Simulation summary

With PBEsol, we obtain for a slab model of the (11$\bar{2}$0) surface of PdAu (approximately 7 Å thick, {110} in cubic notation) a work function of 5.03 eV.
Calculations on the (11-20) surface of CoAl2 (space group P-3m1) (5.5 Å film) with PBEsol yield a work function of 4.29 eV.